CaGa2Ir2 in I4/mmm, No. 139
functional: DFT (r2SCAN)
remark: metallic, and in good metals electrons carry most of the heat
Pugh's ratio B/G: 2.49
longitudinal acoustic velocity: 4.20 km/s
shear wave velocity: 2.15 km/s
average speed of sound: 2.41 km/s
Debye characteristic temperature: 273 K
theoretical minimum κL: 0.69 W/m·K